- amorphous SiO$_{2}$ film surface with an areal OH density of 4.1/nm², reaction O-[C3H9Si]* + MoCl5 → O-MoCl4* + [C3H9Si]Cl at a full inhibitor layer of (dimethylamino)trimethylsilane (bound by SiMe3(NMe2) + H* → SiC3H9* + C2H7N; 2.8 per nm²), 1.45 nm² periodic slab model: r²SCAN+rVV10 (remark: one patch of a glass that a learned potential made; the slab has a lower form) atoms-in-molecules (AIM) charge of the reacting O atom at the transition state -1.39 e, atoms-in-molecules (AIM) charge of the reacting Si atom at the transition state 2.85 e, atoms-in-molecules (AIM) charge of the reacting Mo atom at the transition state 2.25 e, atoms-in-molecules (AIM) charge of the reacting Cl atom at the transition state -0.50 e